Q: What does r2SCAN+U+rVV10 give for orthorhombic vanadium(III) oxybromide (VOBr) (Pmmn, orthorhombic)?
A: The bulk over shear modulus is 1.59, the longitudinal sound speed is 4.26 km/s, the transverse sound speed is 2.49 km/s, the mean sound speed is 2.76 km/s, the Debye temperature is 314 K and the minimum lattice thermal conductivity is 0.75 W/(m K).

Q: What does r2SCAN + spin-orbit coupling give for KAgTiBr6 (P-31c)?
A: The valence spin splitting is 0.00 meV, the valence spin splitting coefficient α is 0.00 eV Å, the conduction spin splitting is 0.00 meV and the conduction spin splitting coefficient α is 0.00 eV Å.

Task: estimate the r2SCAN meta-GGA result for LaCe2Y3S6 (C2/m).
Answer: volume 22.9 Å³ per atom

Q: What does r2SCAN+rVV10 give for (NH4)2(N2H6)(SO4)2 (P-1)?
A: The elastic constant (C24) is 10.5 GPa, the elastic constant (C25) is 0.8 GPa, the elastic constant (C26) is 5.7 GPa, the elastic constant (C34) is 0.9 GPa, the elastic constant (C35) is 3.4 GPa and the elastic constant (C36) is -0.5 GPa.